Computed values

VTe2 in P-6m2, Sb substituting for Te (site 1 of 4), 4.17% Sb by DFT-LDA → density of states within about 0.4 eV of the Fermi energy 0.693 states/eV per atom, near-E_F spin polarization -19.88 %, total spin moment per cell 9.739 μ_B, maximum site-projected spin moment 0.845 μ_B
MgNi2 in Fd-3m, point defect Co_Ni, 1 in 16 by TM (remark: doubtful) → total spin moment per cell 2.398 μ_B
NaO6Pb2Ru in P21/c, (001) surface plane, 8.1 Å film by r2SCAN meta-GGA (remark: doubtful: the cells may differ in a second way, such as a distortion that only some of them made, so their differences needn't come from the stated change) → density of states within about 0.2 eV of the Fermi energy 0.114 states/eV per atom, near-E_F spin polarization -40.70 %, maximum site-projected spin moment 0.718 μ_B
AgAu3Cu2 in P4/mmm, (110) surface plane, 8.0 Å film by r2SCAN meta-GGA → mean nearest-neighbour distance 2.679 Å, slab thickness d between the centres of the outermost atoms 6.263 Å, minimum distance between any two atoms 2.624 Å
CaCu2O4 in Pmna, Cd substituting for Cu, 1 in 8 by r2SCAN meta-GGA → theoretical HOMO-LUMO gap 0.490 eV
rock salt CTa in Fm-3m, point defect As_Ta, 1 in 27 by N12-SX → density of states within about 0.4 eV of the Fermi energy 0.205 states/eV per atom
NbIr in P4/mmm, Zr substituting for Nb, 1 in 16 by r2SCAN meta-GGA → density of states within about 0.4 eV of the Fermi energy 0.788 states/eV per atom
SrAg2In5 in Immm by r2SCAN meta-GGA → density of states within about 0.2 eV of the Fermi energy 0.304 states/eV per atom
Al5CoCu2Rh2 in Amm2, (010) surface plane, 6.3 Å film by HSE06 hybrid DFT → theoretical band gap 0.0 eV
Al3CoCuNi in P4mm, point defect Fe_Ni, 1 in 4 by GGA-PBEsol → density of states within about 0.4 eV of the Fermi energy 0.408 states/eV per atom, near-E_F spin polarization 4.20 %
FePdRhZn in F-43m by HISS → net magnetization 1.2 μB per atom
Cu3InPd4Sn in Cm by HSEsol → density of states within about 0.4 eV of the Fermi energy 0.249 states/eV per atom, alloy formation enthalpy from the C2/m parent compounds Pd4Cu3Sn2 and Pd4Cu3In2 -3.018 meV per atom
GeS4Sc5, (110) slab, about 12 Å thick ({210} on the underlying cubic axes), with Y for the outermost Sc by HSE06 hybrid DFT → theoretical band gap 0.0 eV
Al7Co3Ni4 in Pm, neutral point defect V_Al (site 1 of 7), 28-atom cell by HSE06 hybrid DFT → density of states within about 0.4 eV of the Fermi energy 0.334 states/eV per atom
CaHfMg14 in P-6m2, point defect Li_Mg (next to 2 Ca and 10 Mg), 1 in 28 by HSE06 hybrid DFT → density of states within about 0.4 eV of the Fermi energy 0.453 states/eV per atom
AlGaZn2Zr2 in P-6m2, (11-20) surface plane, 6.4 Å film by r2SCAN meta-GGA → E_vac − E_F 4.6 eV
MgRuGa2 in P21/c, (010) surface, 11.1 Å film by GGA-PBEsol → density of states within about 0.2 eV of the Fermi energy 0.562 states/eV per atom
Al4As3InSb2 in Cm, neutral point defect In_As (site 2 of 3), 30-atom cell, from the pure elements by r2SCAN meta-GGA (remark: doubtful) → defect formation enthalpy ΔH_f 3.4 eV
IKO3 in P21/m by GGA-PBEsol → ε_s 7 [lab value: static permittivity = 16.9 (monoclinic, at 2 MHz)]
MoPt4 in I4/m by DFT-LDA → density of states within about 0.2 eV of the Fermi energy 0.923 states/eV per atom
In3Zn2 in P63/mmc, point defect Al_In (10-fold site), 1 in 18 by DFT-LDA → density of states within about 0.4 eV of the Fermi energy 0.369 states/eV per atom
Br5Fr2Na3 in C2/m, (010) surface plane, 9.3 Å film by HSE06 hybrid DFT → theoretical minimum direct band gap 4.769 eV
Ag3Pt in Pm-3m, point defect Zn_Ag, 1 in 24 by r2SCAN+D3(BJ) → density of states within about 0.4 eV of the Fermi energy 0.256 states/eV per atom
BaSeS in Cmcm, sheet, 3 layers by optB86b-vdW → ionization potential 4.7 eV